| crystal | space group | system | measured | theory | remark | result |
|---|---|---|---|---|---|---|
| Cu4Zn5 | I4/mmm | - | - | r²SCAN+D4 | doubtful: it includes the strain energy of another functional's geometry | E_form -0.1 eV atom⁻¹ |
| Ruddlesden-Popper Ba2SnO4 | I4/mmm | Bi substituting for Sn, 1 in 5 | - | WC | - | total spin magnetic moment of the cell 0.980 Bohr magnetons; largest local magnetic moment (spin contribution) 0.199 Bohr magnetons |
| Zr2VPdN | No. 123 | C substituting for N, 1 in 6 | - | BEEF-vdW | doubtful: the cells may be in different spin or electronic states, so their differences needn't come from the stated change | density of states within about 0.4 eV of the Fermi energy 0.786 states/eV per atom; total spin magnetic moment of the cell 6.514 Bohr magnetons |
| CdI2 | No. 164 | Te substituting for I (site 2 of 5), 1 in 30 | undoped CdI2 (phase not stated): band gap = 3.5 eV | HISS | - | calculated maximum bandgap in the neighbourhood of the Fermi energy 1.718 eV; calculated HOMO-LUMO energy gap ΔE_HL 1.175 eV; total spin magnetic moment of the cell 1 Bohr magnetons; largest local magnetic moment (spin contribution) 0.525 Bohr magnetons |